r2SCAN+rVV10 gives Ag$_{3}$Au$_{2}$In$_{5}$Se$_{10}$ (space group Cm) a net spin moment of 0.0 μB per atom.

DFT-r2SCAN gives CrIn$_{2}$O$_{6}$W (space group R$\bar{3}$) a maximum on-site magnetic moment of 2.37 μB, a magnetisation μ$_{0M}$ of 0.00 T, a magnitude of the spin polarisation P at the Fermi energy of 0.0 % and a lowest energy among non-FM spin configurations, referenced to FM of -22 meV per magnetic atom.

G0W0@r2SCAN gives Ga$_{4}$S$_{5}$Se (space group Pmm2) a calculated direct–fundamental quasiparticle gap difference (G₀W₀, electron–hole interaction neglected) of 0.00 eV.

DFT-r2SCAN predicts that K3NbO4 (space group I-42m) has a formation enthalpy of -2.4 eV atom⁻¹.

DFT-PBE predicts that Cr$_{3}$Se$_{2}$Te$_{2}$ (space group C2/m) has a V/N of 21 A^3/atom.

DFT-HSE06 predicts that F$_{8}$PbSn (space group I$\bar{4}$m2) has a calculated E$_{g}$ (direct) of 4.18 eV.

DFT (LDA) gives YPdGa (space group Pnma) a net spin moment of 0.0 μB per atom.

r2SCAN+U predicts that Fe$_{3}$Mg$_{7}$O$_{10}$ (space group C2/m) has a D$_{calc}$ of 4.18 g/cm³, a ΔE vs. competing phases of 40 meV/atom and a density of states at the Fermi level of 0.11 per eV per atom.

DFT-PBE predicts that Heusler Rh2ZrSn (space group Fm-3m) has a formation enthalpy of -0.7 eV atom⁻¹.

r2SCAN+U predicts that Al$_{2}$Ni$_{9}$O$_{12}$ (space group C2/m) has a V/N of 9 A^3/atom.

r2SCAN+U predicts that CrFLiO$_{4}$V (space group P$\bar{1}$) has a net spin moment of 0.0 μB per atom.

DFT-HSE06 gives HfSSe (space group P$\bar{3}$m1) a calculated energy gap of 1.4 eV.